Simulation summary

r2SCAN+U+rVV10 run on RbTl₂TiI₆ (P1) finished: nearest neighbours (Ti–I) = 2.82 Å, nearest neighbours (Tl–I) = 3.42 Å, nearest neighbours (Rb–I) = 3.48 Å
DFT-r2SCAN run on CuIn₂ (C2/c) finished: volume = 19.5 Å³ per atom
DFT-r2SCAN run on YMg2S3 (P-3m1) finished: formation energy = -1.80 eV per atom
DFT-r2SCAN run on Rh₄Pd (Immm) finished: permittivity at 633 nm (ε1) = -36, permittivity at 633 nm (ε2) = 28
DFT-r2SCAN run on WMo₂ (Cmcm) finished: mean Bader basin volume (W) = 16.8 Å³, mean Bader basin volume (Mo) = 15.2 Å³
r2SCAN+rVV10 run on RbPdPaS₃ (Cmcm) finished: formation energy = -1.58 eV per atom
r2SCAN+rVV10 run on Cs₄PbSn₃Cl₁₂ (Im3̄m) finished: distance to the next valence band = 2.00 eV
DFT-r2SCAN run on Cs₃NaGe₄ (Cmcm) finished: formation energy = -0.30 eV per atom